First-principles data

| compound | case | method | remark | initial-state O 1s binding-energy shift (relative to its element's mean in the defect-free film) [eV] | initial-state O 1s binding-energy shift (relative to the same atom without the defect) [eV] |
|---|---|---|---|---|---|
| a-InGaO (In:Ga = 1:5) | O atom (bonded to 3 Ga; 2.68 Å from the defect) at an O vacancy holding one H (charge +1; as H on metal; the missing O was bonded to 1 In and 2 Ga; nearest metals Ga at 1.6 Å, In at 2.3 Å, Ga at 2.7 Å, Ga at 2.9 Å and Ga at 3.2 Å) | r2SCAN | not checked against measurements; a learned potential made the glass; includes a lasting rearrangement of the glass; without the cell's charged background, about 0.2 eV higher per unit of positive charge; with the core hole its sign may differ | 0.73 | 0.06 |
| amorphous mixed oxide of indium, gallium and zinc in the atomic proportions 1:4:1 | O atom (bonded to 3 Ga; 2.74 Å from the defect) at interstitial H (charge -1; as a hydroxyl; nearest metals Ga at 2.5 Å, Ga at 2.6 Å, In at 2.8 Å, Ga at 2.8 Å and Ga at 3.6 Å) | r2SCAN | not checked against measurements; a learned potential made the glass; metals trap two of the electrons, and in HSE06 such forms are almost never as stable as charge +1; without the cell's charged background, about 0.2 eV higher per unit of positive charge; with the core hole its sign may differ | -0.49 | -0.29 |